| Compound | Symmetry | Theory | Remark | Result |
|---|---|---|---|---|
| trigonal Ga$_7$AlN$_4$P$_4$ | P3m1, trigonal | GGA-PBEsol | - | shear modulus (Hill average) 58.86 GPa; Young's modulus (Hill average) 150.7 GPa; elastic constant C11 187.5 GPa; elastic constant C12 73.53 GPa; elastic constant C13 67.79 GPa; elastic constant C33 236.5 GPa |
| tetragonal SrAuZnGa$_2$ | I$\bar{4}$m2, tetragonal | PET-OMAD-S (machine-learned potential) | - | shear modulus (Hill average) 28.41 GPa; Young's modulus (Hill average) 74.24 GPa; elastic constant C11 111.3 GPa; elastic constant C12 22.33 GPa; elastic constant C13 51.30 GPa; elastic constant C33 109.0 GPa |
| rhombohedral NbGaCl$_6$ | R$\bar{3}$, rhombohedral | GGA-PBEsol | - | shear modulus (Hill average) 6.59 GPa; Young's modulus (Hill average) 16.33 GPa; elastic constant C11 19.06 GPa; elastic constant C12 3.76 GPa; elastic constant C13 7.07 GPa |
| orthorhombic In$_4$GaBP$_6$ | C222, orthorhombic | PET-OMat-S (machine-learned potential) | - | shear modulus (Hill average) 40.14 GPa; Young's modulus (Hill average) 101.2 GPa; Poisson's ratio (Hill average) 0.260; Vickers hardness (empirical estimate) 6.061 GPa; longitudinal speed of sound in a polycrystal 5.265 km/s; transverse speed of sound in a polycrystal 2.998 km/s |
| InSiTe2S | C2 | SevenNet-l3i5+D3(BJ) (machine-learned potential) | - | shear modulus (Hill average) 13.40 GPa; Young's modulus (Hill average) 34.20 GPa; highest zone-centre vibration of the computed cell 544.8 cm⁻¹; energy of mixing from InSiTe3 and InSiS3 in the P-31m structure -8.922 meV/atom; Poisson's ratio (Hill average) 0.276 |
| trigonal CaScCo$_2$Pb$_2$ | P$\bar{3}$m1, trigonal | PET-OMat-S (machine-learned potential) | - | shear modulus (Hill average) 32.26 GPa; Young's modulus (Hill average) 82.01 GPa; elastic constant C11 127.4 GPa; elastic constant C12 43.37 GPa; elastic constant C13 37.99 GPa; elastic constant C33 69.24 GPa |
| tetragonal PtSiP$_2$ | P$\bar{4}$m2, tetragonal | PET-OMat-S (machine-learned potential) | - | shear modulus (Hill average) 29.50 GPa; Young's modulus (Hill average) 81.52 GPa; elastic constant C11 157.6 GPa; elastic constant C12 70.37 GPa; elastic constant C13 101.7 GPa; elastic constant C33 190.1 GPa |
| triclinic Sc$_3$AuO$_6$ | P$\bar{1}$, triclinic | MACE-MPA-0 (machine-learned potential) | - | shear modulus (Hill average) 61.22 GPa; Young's modulus (Hill average) 159.6 GPa; Poisson's ratio (Hill average) 0.304; longitudinal speed of sound in a polycrystal 6.027 km/s; transverse speed of sound in a polycrystal 3.200 km/s; elastic Debye temperature 466.6 K |
| In4P3As | P3m1 | GGA-PBEsol | - | shear modulus (Hill average) 30.19 GPa; Young's modulus (Hill average) 78.22 GPa; elastic constant C11 107.5 GPa; elastic constant C12 46.81 GPa; elastic constant C13 35.09 GPa |
| Ba4P2ClBr | P2/m | GGA-PBEsol | - | shear modulus (Hill average) 16.64 GPa; Young's modulus (Hill average) 42.20 GPa; Poisson's ratio (Hill average) 0.268; longitudinal speed of sound in a polycrystal 3.490 km/s; transverse speed of sound in a polycrystal 1.964 km/s |
| monoclinic RbKAuAs | P2$_1$/m, monoclinic | GGA-PBEsol | - | shear modulus (Hill average) 9.92 GPa; Young's modulus (Hill average) 25.78 GPa; Poisson's ratio (Hill average) 0.299; longitudinal speed of sound in a polycrystal 2.521 km/s; transverse speed of sound in a polycrystal 1.350 km/s |
| Ni4MnCu3 | Fmm2 | PET-OMat-S (machine-learned potential) | - | shear modulus (Hill average) 69.02 GPa; Young's modulus (Hill average) 176.9 GPa; highest zone-centre vibration of the computed cell 281.9 cm⁻¹; Poisson's ratio (Hill average) 0.281; longitudinal speed of sound in a polycrystal 5.088 km/s; transverse speed of sound in a polycrystal 2.807 km/s |
| VIrGe | F-43m | GGA-PBEsol | - | shear modulus (Hill average) 68.15 GPa; Young's modulus (Hill average) 184.0 GPa; elastic constant C11 270.8 GPa; elastic constant C12 172.0 GPa; elastic constant C44 84.53 GPa |
| triclinic InGa$_5$Al$_2$O$_{12}$ | P1, triclinic | MACE-MPA-0 (machine-learned potential) | - | shear modulus (Hill average) 72.27 GPa; Young's modulus (Hill average) 190.1 GPa; highest zone-centre vibration of the computed cell 711.8 cm⁻¹; energy of mixing from In3AlO6 and Ga3AlO6 in the R-3 structure 14.38 meV/atom; Poisson's ratio (Hill average) 0.315; longitudinal speed of sound in a polycrystal 6.854 km/s |
| tetragonal Al$_5$PAs$_4$ | I$\bar{4}$, tetragonal | PET-OMAD-S (machine-learned potential) | - | shear modulus (Hill average) 37.03 GPa; Young's modulus (Hill average) 94.46 GPa; elastic constant C11 111.1 GPa; elastic constant C12 45.02 GPa; elastic constant C13 53.77 GPa; elastic constant C33 103.0 GPa |
| BaPbC4N4S4 | C2 | GGA-PBEsol | - | shear modulus (Hill average) 10.30 GPa; Young's modulus (Hill average) 26.83 GPa; highest zone-centre vibration of the computed cell 2041 cm⁻¹; energy of mixing from PbC2N2S2 and BaC2N2S2 in the C2/c structure 5.419 meV/atom; Poisson's ratio (Hill average) 0.302; longitudinal speed of sound in a polycrystal 3.235 km/s |
| tetragonal Al$_4$NAs$_2$Sb | I$\bar{4}$, tetragonal | PET-MAD-S 1.6 (machine-learned potential) | - | shear modulus (Hill average) 44.62 GPa; Young's modulus (Hill average) 113.3 GPa; elastic constant C11 123.9 GPa; elastic constant C12 59.09 GPa; elastic constant C13 62.69 GPa; elastic constant C33 119.2 GPa |
| tetragonal SrSiAs$_2$ | I$\bar{4}$2d, tetragonal | PET-MAD-S 1.6+D3(BJ) (machine-learned potential) | - | shear modulus (Hill average) 21.28 GPa; Young's modulus (Hill average) 56.26 GPa; elastic constant C11 124.1 GPa; elastic constant C12 50.01 GPa; elastic constant C13 33.62 GPa; elastic constant C33 49.64 GPa |
| orthorhombic Hf$_2$AlSiGe | Imm2, orthorhombic | PET-OMat-S (machine-learned potential) | - | shear modulus (Hill average) 65.36 GPa; Young's modulus (Hill average) 167.5 GPa; Poisson's ratio (Hill average) 0.281; longitudinal speed of sound in a polycrystal 4.821 km/s; transverse speed of sound in a polycrystal 2.659 km/s; elastic Debye temperature 340.4 K |
| triclinic PdGe$_2$TeS$_4$Se | P1, triclinic | rVV10 | - | shear modulus (Hill average) 19.83 GPa; Young's modulus (Hill average) 50.76 GPa; Poisson's ratio (Hill average) 0.280 |
| tetragonal Ti$_8$Pd | I4/mmm, tetragonal | EAM (force field) | doubtful: it relaxed to a cell whose proportions differ from the given one's by over 8% | shear modulus (Hill average) 30.11 GPa; Young's modulus (Hill average) 83.45 GPa; elastic constant C11 129.1 GPa; elastic constant C12 118.2 GPa; elastic constant C13 118.7 GPa; elastic constant C33 127.6 GPa |
| rhombohedral Zr$_2$PdAl$_3$ | R$\bar{3}$m, rhombohedral | PET-OMat-S (machine-learned potential) | - | shear modulus (Hill average) 74.10 GPa; Young's modulus (Hill average) 184.3 GPa; elastic constant C11 213.5 GPa; elastic constant C12 54.64 GPa; elastic constant C13 80.06 GPa; elastic constant C33 226.2 GPa |
| cubic Ba$_3$SiO$_5$ | P$\bar{4}$3m, cubic | rigid-ion Morse (force field) | - | shear modulus (Hill average) 29.85 GPa; Young's modulus (Hill average) 76.79 GPa; elastic constant C11 88.74 GPa; elastic constant C12 45.51 GPa; elastic constant C44 37.05 GPa; Poisson's ratio (Hill average) 0.286 |
| rhombohedral Ga$_5$P$_2$As$_2$Sb | R3m, rhombohedral | GFN1-xTB (tight binding) | - | shear modulus (Hill average) 26.85 GPa; Young's modulus (Hill average) 70.22 GPa; elastic constant C11 99.03 GPa; elastic constant C12 47.15 GPa; elastic constant C13 34.19 GPa; elastic constant C33 119.1 GPa |